Computed values

Formula; System; Functional; Remark; Emission angle θ with respect to the surface normal as the HfCl3O comes clear [deg]; Lateral kinetic energy of HfCl3O as it clears the surface [eV]; Internal kinetic energy of HfCl3O at the moment of escape [eV]; Kinetic energy of the substrate when the HfCl3O group clears the surface [eV]; Largest substrate-atom displacement u_max at the instant the emitted HfCl3O gets clear [Å]
chlorinated m-HfO2(-111) with 2.3 on-top Cl and 6.9 bridge-site Cl per nm²; recoil ejection of HfCl from the surface, Hf at z_top − 2.88 Å (z_top = highest atom), HfCl kicked as one unit along the outward normal with its shared ligands, bonded to the surface via 6 Hf-O, 1 Hf-Cl and 1 Cl-Hf, A = 1.31 nm², T = 0 K, 15.58 eV recoil, single trajectory; r2SCAN molecular dynamics; may be off, as the trajectory didn't conserve energy well; 10; 0.06; 0.41; 2.58; 2.44